Computed values

β-Si₃N₄(0001) with 6.0 NH₂/nm² and 6.0 NH/nm² after substituting F for 4.0 NH₂/nm², one impact of a neutral 25 eV Ar atom, normal incidence, impact parameters 1.43 Å to F (0.2 Å deep) and 1.64 Å to H (0.8 Å deep), slab at 0 K, depth measured from the topmost host atom, positive inward
functional: r2SCAN molecular dynamics
remark: one trajectory, not a mean
kinetic energy of the slab (at 277.3 fs): 6.48 eV